Relaxed structures from a DFT study of the reaction O-InMe2* + N2O → O-InMe(OMe)* + N2 (oxidant's insertion; following O-H* + InMe3 → O-InMe2* + CH4; the grafted In is bonded to one O and one OH of the surface) on α-cristobalite SiO2(101) with 4.9 single silanols per nm²

They can include metastable forms, forms that only their symmetry keeps from distorting, and reference structures, such as a clean host or a free molecule. Many lattices were held, and may come from another functional. Learned potentials proposed many of the starting structures, and made any amorphous part.

A slab (2 C, 21 H, 1 In, 2 N, 65 O and 32 Si atoms), relaxed in r2SCAN+rVV10 with the first 40 atoms held:
123
Lattice="12.8567 0 0 -2.0524 12.6918 0 0 0 25" pbc="T T F"
H 7.08 2.814 6
H 3.353 5.987 6
H -0.375 9.16 6
H 8.755 12.333 6
H 1.73 0.184 6.474
H 10.859 3.357 6.474
H 7.132 6.53 6.474
H 3.405 9.703 6.474
O 5.86 1.102 7.332
O 2.133 4.275 7.332
O 11.262 7.448 7.332
O 7.535 10.621 7.332
Si 6.589 2.542 7.355
Si 2.862 5.715 7.355
Si -0.866 8.888 7.355
Si 8.264 12.061 7.355
Si 2.254 0.294 7.843
O 9.266 0.518 7.774
Si 11.383 3.467 7.843
O 5.539 3.691 7.774
Si 7.656 6.64 7.843
O 1.812 6.864 7.774
Si 3.929 9.813 7.843
O 10.942 10.037 7.774
O 0 2.816 7.898
O 9.129 5.989 7.898
O 5.402 9.162 7.898
O 1.675 12.335 7.898
Si 5.232 0.017 8.345
O 2.383 1.84 8.29
Si 1.505 3.19 8.345
O 11.512 5.013 8.29
Si 10.634 6.363 8.345
O 7.785 8.186 8.29
Si 6.907 9.536 8.345
O 4.058 11.358 8.29
O 7.806 2.577 8.414
O 4.078 5.75 8.414
O 0.351 8.923 8.414
O 9.48 12.096 8.414
Si 9.106 1.72 8.854
O 10.408 2.676 8.868
Si 5.376 4.892 8.859
O 6.682 5.845 8.868
Si 1.651 8.071 8.862
O 2.96 9.017 8.864
Si 10.778 11.237 8.853
O -0.776 12.194 8.866
O 5.274 0.636 9.832
O 1.517 3.837 9.822
O 10.644 6.997 9.828
O 6.948 10.173 9.822
O 10.556 10.656 10.341
O 8.912 1.152 10.357
O 5.17 4.338 10.368
O 1.455 7.561 10.387
O 0.013 2.196 11.222
O 9.153 5.344 11.236
O 5.451 8.496 11.2
Si 6.237 9.914 11.235
O 1.692 11.68 11.217
Si 4.551 0.385 11.25
Si 0.825 3.6 11.254
Si 9.947 6.76 11.258
O 3.561 1.631 11.527
O 5.209 11.128 11.525
O -0.17 4.83 11.582
O 8.927 7.972 11.577
Si 9.354 1.365 11.902
Si 5.597 4.533 11.921
Si 1.876 7.793 11.939
Si 11.022 10.879 11.878
O -0.374 10.265 12.13
O 10.825 0.78 12.187
O 7.078 3.955 12.187
O 3.351 7.188 12.209
O -1.72 12.455 12.222
O 9.435 2.929 12.293
O 5.681 6.098 12.324
O 5.703 0.387 12.405
Si 12.382 1.149 12.373
O 1.981 3.592 12.386
Si 8.63 4.324 12.393
O 11.093 6.779 12.401
Si 4.912 7.513 12.384
O 1.978 9.339 12.387
O 7.364 9.946 12.396
Si 1.147 10.744 12.455
Si 3.291 2.697 12.716
Si -0.423 5.936 12.742
Si 8.699 9.09 12.731
Si 4.99 12.228 12.688
O 8.294 0.546 12.821
O 4.553 3.708 12.849
O 9.953 10.099 12.818
O 0.822 6.96 12.85
O -0.192 1.84 13.825
O 8.885 5.03 13.843
O 5.213 8.278 13.803
O 1.328 11.554 13.817
H 3.143 0.912 14.043
H 5.009 10.444 14.049
H 0.738 1.818 14.103
O 2.92 1.863 14.067
O -0.765 5.183 14.148
H 6.127 8.201 14.122
O 8.351 8.348 14.143
O 4.737 11.379 14.087
H 9.8 4.994 14.161
H -0.41 4.294 14.273
H 8.698 7.456 14.27
H 2.744 8.716 15.02
H 5.45 1.297 15.271
N -1.721 11.624 15.288
In 2.704 11.381 15.442
C 2.799 9.304 15.937
N -0.809 11.583 15.946
C 5.119 0.685 16.113
H 4.217 1.132 16.531
H 3.725 9.057 16.458
H 1.954 9.045 16.577
O 0.144 11.542 16.653
H 5.901 0.679 16.874

A slab (2 C, 21 H, 1 In, 2 N, 65 O and 32 Si atoms), relaxed in r2SCAN+rVV10 with the first 40 atoms held:
123
Lattice="12.8567 0 0 -2.0524 12.6918 0 0 0 25" pbc="T T F"
H 7.08 2.814 6
H 3.353 5.987 6
H -0.375 9.16 6
H 8.755 12.333 6
H 1.73 0.184 6.474
H 10.859 3.357 6.474
H 7.132 6.53 6.474
H 3.405 9.703 6.474
O 5.86 1.102 7.332
O 2.133 4.275 7.332
O 11.262 7.448 7.332
O 7.535 10.621 7.332
Si 6.589 2.542 7.355
Si 2.862 5.715 7.355
Si -0.866 8.888 7.355
Si 8.264 12.061 7.355
Si 2.254 0.294 7.843
O 9.266 0.518 7.774
Si 11.383 3.467 7.843
O 5.539 3.691 7.774
Si 7.656 6.64 7.843
O 1.812 6.864 7.774
Si 3.929 9.813 7.843
O 10.942 10.037 7.774
O 0 2.816 7.898
O 9.129 5.989 7.898
O 5.402 9.162 7.898
O 1.675 12.335 7.898
Si 5.232 0.017 8.345
O 2.383 1.84 8.29
Si 1.505 3.19 8.345
O 11.512 5.013 8.29
Si 10.634 6.363 8.345
O 7.785 8.186 8.29
Si 6.907 9.536 8.345
O 4.058 11.358 8.29
O 7.806 2.577 8.414
O 4.078 5.75 8.414
O 0.351 8.923 8.414
O 9.48 12.096 8.414
Si 9.109 1.72 8.853
O 10.408 2.679 8.867
Si 5.378 4.893 8.857
O 6.681 5.849 8.866
Si 1.651 8.065 8.854
O 2.955 9.02 8.866
Si 10.777 11.237 8.852
O -0.775 12.19 8.867
O 5.228 0.647 9.837
O 1.518 3.844 9.815
O 10.655 7.006 9.824
O 6.951 10.177 9.822
O 1.462 7.483 10.349
O 10.535 10.657 10.338
O 8.944 1.148 10.36
O 5.192 4.338 10.364
O 0.086 2.162 11.238
O 9.185 5.343 11.23
O 5.458 8.515 11.211
Si 6.261 9.92 11.246
Si 4.542 0.419 11.285
Si 0.85 3.594 11.256
Si 9.974 6.759 11.259
O 1.703 11.7 11.262
O 3.574 1.655 11.648
O -0.189 4.792 11.58
O 8.949 7.965 11.588
O 5.242 11.136 11.557
Si 9.417 1.37 11.896
Si 5.648 4.549 11.906
Si 1.915 7.715 11.889
Si 11.049 10.847 11.864
O -0.351 10.194 12.037
O 10.885 0.779 12.192
O 7.122 3.942 12.166
O 3.392 7.11 12.156
O -1.672 12.411 12.243
O 9.493 2.933 12.282
O 5.772 6.119 12.29
O 2.035 9.275 12.26
O 5.739 0.413 12.397
Si 12.453 1.121 12.391
O 2.011 3.651 12.371
Si 8.671 4.318 12.384
O 11.124 6.776 12.398
Si 4.936 7.495 12.369
O 7.394 9.943 12.402
Si 1.167 10.648 12.399
Si -0.404 5.912 12.734
Si 8.727 9.081 12.743
Si 5.028 12.273 12.678
O 8.348 0.563 12.823
Si 3.314 2.783 12.8
O 0.864 6.912 12.827
O 9.991 10.081 12.831
O 4.602 3.774 12.858
O -0.113 1.794 13.845
O 8.916 5.016 13.84
O 5.184 8.239 13.812
O 1.311 11.288 13.84
H 0.82 1.796 14.126
H 6.091 8.157 14.147
H 5.095 10.566 14.146
O 4.745 11.473 14.115
O 2.921 2.145 14.218
H 9.832 4.98 14.158
O -0.752 5.183 14.152
O 8.371 8.346 14.156
H -0.339 4.328 14.322
H 8.728 7.459 14.29
H 3.604 1.586 14.73
H 6.433 1.73 14.828
In 2.697 11.484 15.298
O 4.672 0.814 15.491
C 5.826 1.601 15.735
N -1.435 11.791 15.793
H 5.511 2.596 16.069
H 3.532 9.061 16.065
N -0.405 11.777 16.171
H 6.462 1.166 16.516
C 3.216 9.926 16.65
H 2.349 9.659 17.254
H 4.029 10.246 17.302

A slab (2 C, 21 H, 1 In, 2 N, 65 O and 32 Si atoms), relaxed in r2SCAN+rVV10 with the first 40 atoms held:
123
Lattice="12.8567 0 0 -2.0524 12.6918 0 0 0 25" pbc="T T F"
H 7.08 2.814 6
H 3.353 5.987 6
H -0.375 9.16 6
H 8.755 12.333 6
H 1.73 0.184 6.474
H 10.859 3.357 6.474
H 7.132 6.53 6.474
H 3.405 9.703 6.474
O 5.86 1.102 7.332
O 2.133 4.275 7.332
O 11.262 7.448 7.332
O 7.535 10.621 7.332
Si 6.589 2.542 7.355
Si 2.862 5.715 7.355
Si -0.866 8.888 7.355
Si 8.264 12.061 7.355
Si 2.254 0.294 7.843
O 9.266 0.518 7.774
Si 11.383 3.467 7.843
O 5.539 3.691 7.774
Si 7.656 6.64 7.843
O 1.812 6.864 7.774
Si 3.929 9.813 7.843
O 10.942 10.037 7.774
O 0 2.816 7.898
O 9.129 5.989 7.898
O 5.402 9.162 7.898
O 1.675 12.335 7.898
Si 5.232 0.017 8.345
O 2.383 1.84 8.29
Si 1.505 3.19 8.345
O 11.512 5.013 8.29
Si 10.634 6.363 8.345
O 7.785 8.186 8.29
Si 6.907 9.536 8.345
O 4.058 11.358 8.29
O 7.806 2.577 8.414
O 4.078 5.75 8.414
O 0.351 8.923 8.414
O 9.48 12.096 8.414
Si 9.1 1.719 8.849
O 10.408 2.668 8.869
Si 5.379 4.893 8.856
O 6.682 5.848 8.866
Si 1.652 8.069 8.861
O 2.959 9.017 8.864
Si 10.778 11.24 8.856
O -0.774 12.193 8.866
O 5.276 0.63 9.835
O 1.534 3.81 9.834
O 10.655 6.995 9.829
O 6.962 10.182 9.817
O 8.845 1.147 10.339
O 5.189 4.336 10.362
O 1.46 7.542 10.38
O 10.555 10.693 10.362
O 0.03 2.175 11.243
O 9.212 5.308 11.24
O 5.48 8.483 11.174
Si 6.26 9.902 11.23
O 1.704 11.675 11.227
Si 4.567 0.379 11.26
Si 0.866 3.567 11.279
Si 9.987 6.733 11.268
O 5.221 11.1 11.536
O 3.586 1.625 11.552
O -0.129 4.8 11.598
O 8.958 7.936 11.603
Si 9.345 1.323 11.866
Si 5.637 4.535 11.907
Si 1.903 7.769 11.926
Si 11.031 10.881 11.901
O 10.817 0.692 12.022
O -0.363 10.264 12.122
O 7.117 3.944 12.163
O 3.385 7.173 12.178
O 9.464 2.878 12.288
O 5.736 6.102 12.306
O -1.731 12.441 12.332
O 5.724 0.366 12.41
Si 12.336 1.128 12.353
O 2.014 3.548 12.416
Si 8.673 4.284 12.387
O 11.141 6.758 12.401
Si 4.945 7.503 12.361
O 1.994 9.318 12.362
O 7.393 9.925 12.385
Si 1.165 10.721 12.45
Si 8.72 9.066 12.74
Si 5.002 12.201 12.698
O 8.317 0.508 12.825
Si 3.351 2.691 12.753
O 4.588 3.739 12.84
Si -0.38 5.909 12.752
O 9.976 10.077 12.842
O 0.866 6.934 12.854
O 12.464 1.893 13.786
O 8.926 4.981 13.841
O 5.243 8.277 13.777
O 1.353 11.495 13.831
H 5.041 10.418 14.05
H 3.223 0.92 14.079
O 3.151 1.889 14.144
H 6.154 8.189 14.102
O 4.749 11.347 14.097
H 9.842 4.949 14.158
O -0.721 5.158 14.158
O 8.359 8.34 14.158
H -0.372 4.262 14.264
H 8.706 7.449 14.294
H -0.025 1.38 14.514
H 2.577 8.52 14.932
In 2.712 11.181 15.437
H 5.423 1.105 15.603
N -1.358 12.465 15.608
C 2.832 9.081 15.83
N -0.671 11.699 16.061
H 3.83 8.789 16.156
C 4.982 0.421 16.329
O 0.046 10.895 16.547
H 4.016 0.832 16.629
H 2.117 8.836 16.618
H 5.629 0.362 17.206

A slab (2 C, 21 H, 1 In, 2 N, 65 O and 32 Si atoms), relaxed in r2SCAN+rVV10 with the first 40 atoms held:
123
Lattice="12.8567 0 0 -2.0524 12.6918 0 0 0 25" pbc="T T F"
H 7.08 2.814 6
H 3.353 5.987 6
H -0.375 9.16 6
H 8.755 12.333 6
H 1.73 0.184 6.474
H 10.859 3.357 6.474
H 7.132 6.53 6.474
H 3.405 9.703 6.474
O 5.86 1.102 7.332
O 2.133 4.275 7.332
O 11.262 7.448 7.332
O 7.535 10.621 7.332
Si 6.589 2.542 7.355
Si 2.862 5.715 7.355
Si -0.866 8.888 7.355
Si 8.264 12.061 7.355
Si 2.254 0.294 7.843
O 9.266 0.518 7.774
Si 11.383 3.467 7.843
O 5.539 3.691 7.774
Si 7.656 6.64 7.843
O 1.812 6.864 7.774
Si 3.929 9.813 7.843
O 10.942 10.037 7.774
O 0 2.816 7.898
O 9.129 5.989 7.898
O 5.402 9.162 7.898
O 1.675 12.335 7.898
Si 5.232 0.017 8.345
O 2.383 1.84 8.29
Si 1.505 3.19 8.345
O 11.512 5.013 8.29
Si 10.634 6.363 8.345
O 7.785 8.186 8.29
Si 6.907 9.536 8.345
O 4.058 11.358 8.29
O 7.806 2.577 8.414
O 4.078 5.75 8.414
O 0.351 8.923 8.414
O 9.48 12.096 8.414
Si 9.105 1.719 8.855
O 10.408 2.674 8.867
Si 5.376 4.892 8.86
O 6.681 5.845 8.867
Si 1.65 8.07 8.863
O 2.961 9.015 8.864
Si 10.779 11.238 8.852
O -0.775 12.194 8.865
O 5.28 0.645 9.826
O 1.519 3.831 9.824
O 10.644 6.994 9.829
O 6.957 10.17 9.823
O 10.554 10.665 10.344
O 8.907 1.147 10.357
O 5.172 4.34 10.369
O 1.443 7.563 10.385
Si 4.558 0.377 11.241
O 0.022 2.184 11.23
O 9.171 5.328 11.24
O 5.478 8.474 11.194
Si 6.253 9.898 11.238
O 1.715 11.662 11.184
Si 0.833 3.588 11.259
Si 9.959 6.747 11.263
O 3.56 1.614 11.526
O 5.213 11.101 11.531
O -0.162 4.817 11.589
O 8.936 7.956 11.592
Si 9.358 1.348 11.901
Si 5.602 4.522 11.922
Si 1.881 7.786 11.935
Si 11.037 10.878 11.877
O -0.356 10.261 12.103
O 10.831 0.76 12.171
O 7.087 3.947 12.178
O 3.357 7.172 12.167
O -1.709 12.447 12.249
O 9.438 2.91 12.301
O 5.686 6.085 12.34
O 5.714 0.381 12.391
Si 12.383 1.139 12.379
O 1.992 3.58 12.388
Si 8.639 4.309 12.394
O 11.108 6.77 12.401
Si 4.913 7.498 12.371
O 1.991 9.331 12.389
O 7.379 9.934 12.401
Si 1.163 10.741 12.43
Si 3.299 2.679 12.719
Si -0.41 5.925 12.747
Si 8.721 9.083 12.737
Si 4.991 12.213 12.681
O 8.303 0.519 12.822
O 4.563 3.69 12.847
O 9.975 10.094 12.821
O 0.835 6.95 12.852
O -0.216 1.833 13.833
O 8.889 5.017 13.844
O 5.168 8.282 13.789
O 1.354 11.579 13.773
H 3.126 0.888 14.03
H 4.97 10.423 14.044
H 0.701 1.784 14.147
O 2.942 1.848 14.072
O 4.723 11.366 14.084
H 9.801 4.978 14.169
O -0.752 5.177 14.155
H 6.052 8.2 14.178
O 8.39 8.364 14.164
H -0.398 4.288 14.283
H 8.718 7.466 14.294
H 5.45 1.256 15.326
H 3.406 8.732 15.4
In 2.686 11.346 15.41
N 8.044 11.435 15.359
H 1.643 8.873 15.552
N 7.261 10.694 15.686
C 2.599 9.267 15.902
O 6.434 9.914 16.023
C 5.096 0.629 16.147
H 4.188 1.078 16.55
H 5.858 0.601 16.928
H 2.684 9.11 16.978

A slab (2 C, 21 H, 1 In, 2 N, 65 O and 32 Si atoms), relaxed in r2SCAN+rVV10 with the first 40 atoms held:
123
Lattice="12.8567 0 0 -2.0524 12.6918 0 0 0 25" pbc="T T F"
H 7.08 2.814 6
H 3.353 5.987 6
H -0.375 9.16 6
H 8.755 12.333 6
H 1.73 0.184 6.474
H 10.859 3.357 6.474
H 7.132 6.53 6.474
H 3.405 9.703 6.474
O 5.86 1.102 7.332
O 2.133 4.275 7.332
O 11.262 7.448 7.332
O 7.535 10.621 7.332
Si 6.589 2.542 7.355
Si 2.862 5.715 7.355
Si -0.866 8.888 7.355
Si 8.264 12.061 7.355
Si 2.254 0.294 7.843
O 9.266 0.518 7.774
Si 11.383 3.467 7.843
O 5.539 3.691 7.774
Si 7.656 6.64 7.843
O 1.812 6.864 7.774
Si 3.929 9.813 7.843
O 10.942 10.037 7.774
O 0 2.816 7.898
O 9.129 5.989 7.898
O 5.402 9.162 7.898
O 1.675 12.335 7.898
Si 5.232 0.017 8.345
O 2.383 1.84 8.29
Si 1.505 3.19 8.345
O 11.512 5.013 8.29
Si 10.634 6.363 8.345
O 7.785 8.186 8.29
Si 6.907 9.536 8.345
O 4.058 11.358 8.29
O 7.806 2.577 8.414
O 4.078 5.75 8.414
O 0.351 8.923 8.414
O 9.48 12.096 8.414
Si 9.105 1.719 8.854
O 10.408 2.675 8.867
Si 5.376 4.891 8.859
O 6.681 5.845 8.867
Si 1.651 8.07 8.864
O 2.961 9.016 8.863
Si 10.778 11.238 8.853
O -0.776 12.193 8.866
O 5.281 0.643 9.828
O 1.515 3.835 9.822
O 10.653 6.995 9.827
O 6.947 10.173 9.823
O 10.548 10.666 10.345
O 8.908 1.152 10.357
O 5.172 4.331 10.365
O 1.455 7.564 10.389
Si 4.556 0.38 11.242
O 0.023 2.188 11.232
O 9.158 5.345 11.234
O 5.468 8.488 11.206
Si 6.25 9.908 11.243
O 1.711 11.667 11.188
Si 0.83 3.596 11.257
Si 9.957 6.758 11.256
O 3.557 1.618 11.522
O 5.219 11.118 11.547
O -0.168 4.822 11.588
O 8.942 7.977 11.566
Si 9.358 1.364 11.899
Si 5.602 4.52 11.918
Si 1.882 7.791 11.941
Si 11.028 10.876 11.879
O -0.363 10.262 12.1
O 10.828 0.771 12.175
O 7.087 3.947 12.178
O 3.358 7.184 12.197
O -1.717 12.447 12.249
O 9.447 2.927 12.29
O 5.684 6.084 12.323
O 5.708 0.387 12.398
Si 12.383 1.143 12.379
O 1.993 3.594 12.381
Si 8.638 4.321 12.388
O 11.1 6.775 12.401
Si 4.919 7.502 12.382
O 1.984 9.337 12.394
O 7.381 9.94 12.399
Si 1.154 10.744 12.431
Si 3.294 2.685 12.713
Si -0.417 5.932 12.745
Si 8.715 9.081 12.735
Si 4.993 12.233 12.692
O 8.299 0.548 12.826
O 4.563 3.689 12.846
O 9.969 10.095 12.83
O 0.83 6.955 12.851
O -0.214 1.831 13.835
O 8.889 5.028 13.839
O 5.21 8.258 13.807
O 1.334 11.582 13.775
H 3.109 0.895 14.025
H 0.708 1.793 14.139
O 2.918 1.854 14.061
H 6.121 8.198 14.139
O 8.376 8.32 14.135
H 5.042 10.476 14.077
O 4.731 11.399 14.104
H 9.802 4.989 14.162
O -0.76 5.185 14.153
H 8.709 7.419 14.243
H -0.399 4.299 14.286
H 5.399 1.298 15.339
H 3.475 8.78 15.411
In 2.666 11.377 15.413
H 1.71 8.87 15.532
C 2.646 9.293 15.901
O 6.593 9.879 16.02
C 5.02 0.671 16.147
H 4.087 1.105 16.507
N 5.942 10.458 16.819
H 5.745 0.653 16.961
H 2.711 9.136 16.979
N 5.317 11.011 17.578

A slab (2 C, 21 H, 1 In, 2 N, 65 O and 32 Si atoms), relaxed in r2SCAN+rVV10 with the first 40 atoms held:
123
Lattice="12.8567 0 0 -2.0524 12.6918 0 0 0 25" pbc="T T F"
H 7.08 2.814 6
H 3.353 5.987 6
H -0.375 9.16 6
H 8.755 12.333 6
H 1.73 0.184 6.474
H 10.859 3.357 6.474
H 7.132 6.53 6.474
H 3.405 9.703 6.474
O 5.86 1.102 7.332
O 2.133 4.275 7.332
O 11.262 7.448 7.332
O 7.535 10.621 7.332
Si 6.589 2.542 7.355
Si 2.862 5.715 7.355
Si -0.866 8.888 7.355
Si 8.264 12.061 7.355
Si 2.254 0.294 7.843
O 9.266 0.518 7.774
Si 11.383 3.467 7.843
O 5.539 3.691 7.774
Si 7.656 6.64 7.843
O 1.812 6.864 7.774
Si 3.929 9.813 7.843
O 10.942 10.037 7.774
O 0 2.816 7.898
O 9.129 5.989 7.898
O 5.402 9.162 7.898
O 1.675 12.335 7.898
Si 5.232 0.017 8.345
O 2.383 1.84 8.29
Si 1.505 3.19 8.345
O 11.512 5.013 8.29
Si 10.634 6.363 8.345
O 7.785 8.186 8.29
Si 6.907 9.536 8.345
O 4.058 11.358 8.29
O 7.806 2.577 8.414
O 4.078 5.75 8.414
O 0.351 8.923 8.414
O 9.48 12.096 8.414
Si 10.778 11.238 8.849
Si 9.106 1.718 8.854
O 10.407 2.675 8.867
Si 5.377 4.891 8.859
O 6.681 5.846 8.867
Si 1.652 8.07 8.862
O 2.96 9.018 8.864
O -0.776 12.193 8.866
O 5.284 0.65 9.825
O 1.515 3.831 9.825
O 10.64 6.995 9.83
O 6.947 10.179 9.82
O 10.544 10.659 10.336
O 8.914 1.136 10.352
O 5.176 4.33 10.365
O 1.465 7.551 10.384
Si 4.559 0.392 11.241
O 0.008 2.208 11.245
O 5.474 8.492 11.204
Si 6.247 9.917 11.238
O 1.708 11.683 11.181
Si 0.831 3.605 11.264
O 9.158 5.355 11.261
Si 9.958 6.767 11.27
O 3.562 1.63 11.523
O 5.209 11.12 11.54
O -0.152 4.843 11.594
O 8.952 7.99 11.597
Si 9.362 1.352 11.894
Si 5.61 4.522 11.917
Si 1.898 7.792 11.932
Si 11.038 10.886 11.861
O -0.358 10.26 12.078
O 10.832 0.759 12.179
O 7.091 3.941 12.182
O 3.372 7.188 12.204
O -1.696 12.458 12.216
O 9.452 2.918 12.268
O 5.699 6.087 12.316
O 5.706 0.392 12.399
Si 12.386 1.141 12.379
O 1.992 3.592 12.391
Si 8.643 4.31 12.398
O 11.111 6.789 12.405
Si 4.935 7.504 12.383
O 1.999 9.344 12.359
O 7.38 9.961 12.392
Si 1.159 10.743 12.411
Si 3.301 2.692 12.719
Si 8.719 9.118 12.739
Si 4.988 12.231 12.693
O 8.299 0.541 12.82
O 4.565 3.702 12.847
Si -0.404 5.952 12.752
O 9.973 10.131 12.827
O 0.846 6.971 12.855
O -0.204 1.794 13.849
O 5.249 8.257 13.806
O 1.328 11.551 13.773
O 8.896 4.977 13.863
H 3.136 0.903 14.042
H 0.719 1.759 14.147
O 2.942 1.861 14.072
H 6.169 8.182 14.112
H 5.031 10.474 14.082
O 4.718 11.396 14.1
H 9.813 4.955 14.174
O -0.748 5.209 14.163
O 8.361 8.408 14.164
H -0.345 4.348 14.323
H 8.823 7.592 14.386
N -0.93 9.093 15.106
H 1.995 8.689 15.155
H 5.378 1.22 15.446
In 2.643 11.301 15.423
H 3.68 8.783 15.675
N -0.561 9.963 15.718
C 2.685 9.199 15.831
C 4.985 0.566 16.228
O -0.167 10.874 16.369
H 4.042 0.983 16.583
H 2.38 9.011 16.863
H 5.697 0.532 17.054

A slab (2 C, 21 H, 1 In, 65 O and 32 Si atoms), relaxed in r2SCAN+rVV10 with the first 40 atoms held:
121
Lattice="12.8567 0 0 -2.0524 12.6918 0 0 0 25" pbc="T T F"
H 7.08 2.814 6
H 3.353 5.987 6
H -0.375 9.16 6
H 8.755 12.333 6
H 1.73 0.184 6.474
H 10.859 3.357 6.474
H 7.132 6.53 6.474
H 3.405 9.703 6.474
O 5.86 1.102 7.332
O 2.133 4.275 7.332
O 11.262 7.448 7.332
O 7.535 10.621 7.332
Si 6.589 2.542 7.355
Si 2.862 5.715 7.355
Si -0.866 8.888 7.355
Si 8.264 12.061 7.355
Si 2.254 0.294 7.843
O 9.266 0.518 7.774
Si 11.383 3.467 7.843
O 5.539 3.691 7.774
Si 7.656 6.64 7.843
O 1.812 6.864 7.774
Si 3.929 9.813 7.843
O 10.942 10.037 7.774
O 0 2.816 7.898
O 9.129 5.989 7.898
O 5.402 9.162 7.898
O 1.675 12.335 7.898
Si 5.232 0.017 8.345
O 2.383 1.84 8.29
Si 1.505 3.19 8.345
O 11.512 5.013 8.29
Si 10.634 6.363 8.345
O 7.785 8.186 8.29
Si 6.907 9.536 8.345
O 4.058 11.358 8.29
O 7.806 2.577 8.414
O 4.078 5.75 8.414
O 0.351 8.923 8.414
O 9.48 12.096 8.414
Si 9.109 1.72 8.853
O 10.408 2.678 8.866
Si 5.378 4.894 8.856
O 6.681 5.849 8.865
Si 1.651 8.066 8.854
O 2.956 9.02 8.865
Si 10.777 11.236 8.853
O -0.775 12.19 8.866
O 5.224 0.638 9.841
O 1.52 3.847 9.813
O 10.656 7.009 9.822
O 6.954 10.178 9.821
O 1.46 7.486 10.35
O 10.541 10.652 10.338
O 8.941 1.149 10.36
O 5.194 4.341 10.365
O 0.092 2.165 11.237
O 9.185 5.348 11.227
O 5.449 8.525 11.206
Si 6.26 9.925 11.243
Si 4.543 0.424 11.294
Si 0.853 3.598 11.256
Si 9.974 6.764 11.257
O 1.699 11.71 11.297
O 5.247 11.148 11.548
O 3.583 1.668 11.646
O -0.187 4.796 11.578
O 8.948 7.969 11.586
Si 9.421 1.376 11.893
Si 5.651 4.557 11.906
Si 1.914 7.718 11.889
Si 11.05 10.846 11.866
O -0.351 10.193 12.049
O 3.392 7.111 12.15
O 10.888 0.783 12.181
O 7.124 3.949 12.167
O -1.671 12.412 12.234
O 9.496 2.939 12.277
O 5.776 6.129 12.283
O 2.036 9.278 12.262
O 5.746 0.421 12.401
Si 12.456 1.122 12.387
O 2.014 3.659 12.37
Si 8.674 4.324 12.382
O 11.125 6.78 12.394
Si 4.934 7.502 12.364
O 7.39 9.945 12.401
Si 1.164 10.646 12.425
Si -0.404 5.914 12.732
Si 8.723 9.083 12.742
Si 5.037 12.281 12.673
O 8.356 0.569 12.824
Si 3.318 2.793 12.801
O 0.864 6.913 12.826
O 9.985 10.086 12.831
O 4.603 3.789 12.859
O -0.116 1.791 13.843
O 8.923 5.023 13.836
O 5.181 8.249 13.807
O 1.306 11.26 13.879
H 0.812 1.778 14.14
O -0.756 5.185 14.149
H 6.085 8.159 14.147
H 5.111 10.563 14.13
O 4.76 11.47 14.107
O 2.929 2.153 14.218
H 9.838 4.985 14.155
O 8.365 8.347 14.154
H -0.339 4.333 14.325
H 8.726 7.462 14.291
H 3.608 1.587 14.725
H 6.374 1.819 14.802
In 2.735 11.475 15.291
O 4.677 0.804 15.482
C 5.819 1.609 15.727
H 5.497 2.567 16.149
H 3.555 9.072 16.149
H 6.508 1.139 16.441
C 3.272 9.97 16.699
H 2.423 9.747 17.344
H 4.111 10.312 17.306

A slab (2 C, 21 H, 1 In, 65 O and 32 Si atoms), relaxed in r2SCAN+rVV10 with the first 40 atoms held:
121
Lattice="12.8567 0 0 -2.0524 12.6918 0 0 0 25" pbc="T T F"
H 7.08 2.814 6
H 3.353 5.987 6
H -0.375 9.16 6
H 8.755 12.333 6
H 1.73 0.184 6.474
H 10.859 3.357 6.474
H 7.132 6.53 6.474
H 3.405 9.703 6.474
O 5.86 1.102 7.332
O 2.133 4.275 7.332
O 11.262 7.448 7.332
O 7.535 10.621 7.332
Si 6.589 2.542 7.355
Si 2.862 5.715 7.355
Si -0.866 8.888 7.355
Si 8.264 12.061 7.355
Si 2.254 0.294 7.843
O 9.266 0.518 7.774
Si 11.383 3.467 7.843
O 5.539 3.691 7.774
Si 7.656 6.64 7.843
O 1.812 6.864 7.774
Si 3.929 9.813 7.843
O 10.942 10.037 7.774
O 0 2.816 7.898
O 9.129 5.989 7.898
O 5.402 9.162 7.898
O 1.675 12.335 7.898
Si 5.232 0.017 8.345
O 2.383 1.84 8.29
Si 1.505 3.19 8.345
O 11.512 5.013 8.29
Si 10.634 6.363 8.345
O 7.785 8.186 8.29
Si 6.907 9.536 8.345
O 4.058 11.358 8.29
O 7.806 2.577 8.414
O 4.078 5.75 8.414
O 0.351 8.923 8.414
O 9.48 12.096 8.414
Si 9.109 1.72 8.853
O 10.408 2.678 8.867
Si 5.378 4.894 8.856
O 6.681 5.849 8.865
Si 1.651 8.066 8.854
O 2.955 9.02 8.865
Si 10.777 11.236 8.853
O -0.775 12.191 8.866
O 5.223 0.638 9.841
O 1.519 3.847 9.813
O 10.654 7.009 9.822
O 6.954 10.179 9.82
O 10.543 10.653 10.339
O 8.94 1.149 10.36
O 5.195 4.34 10.365
O 1.461 7.488 10.351
O 0.086 2.17 11.238
O 9.182 5.35 11.229
O 5.447 8.526 11.204
Si 6.258 9.927 11.241
Si 4.541 0.427 11.294
Si 0.85 3.601 11.255
Si 9.973 6.766 11.257
O 1.695 11.714 11.3
O 5.244 11.15 11.546
O 3.583 1.673 11.646
O -0.189 4.8 11.575
O 8.948 7.972 11.585
Si 9.418 1.376 11.893
Si 5.65 4.56 11.906
Si 1.913 7.721 11.89
Si 11.048 10.85 11.867
O -0.354 10.198 12.058
O 10.885 0.784 12.184
O 7.122 3.952 12.171
O 3.39 7.115 12.156
O -1.673 12.416 12.235
O 9.493 2.94 12.276
O 5.775 6.132 12.281
O 2.033 9.281 12.266
O 5.744 0.423 12.402
Si 12.452 1.125 12.388
O 2.01 3.66 12.372
Si 8.672 4.325 12.384
O 11.123 6.783 12.395
Si 4.933 7.505 12.364
O 7.386 9.947 12.4
Si 1.162 10.65 12.429
Si -0.406 5.917 12.731
Si 8.721 9.087 12.741
Si 5.033 12.281 12.672
O 8.352 0.57 12.825
Si 3.317 2.797 12.8
O 0.862 6.916 12.827
O 9.982 10.09 12.831
O 4.6 3.795 12.86
O -0.12 1.794 13.844
O 8.924 5.021 13.839
O 5.185 8.251 13.806
O 1.308 11.266 13.882
H 0.807 1.78 14.14
O -0.757 5.186 14.147
H 6.091 8.166 14.142
H 5.104 10.558 14.125
O 4.757 11.467 14.105
O 2.931 2.159 14.219
H 9.842 4.987 14.152
O 8.361 8.351 14.152
H -0.341 4.332 14.32
H 8.727 7.468 14.293
H 3.613 1.593 14.72
H 6.528 1.645 14.914
In 2.735 11.481 15.298
O 4.688 0.812 15.473
C 5.824 1.611 15.757
H 5.493 2.636 15.953
H 3.393 9.027 16.143
H 6.364 1.253 16.642
C 3.254 9.959 16.694
H 4.179 10.226 17.203
H 2.458 9.833 17.427
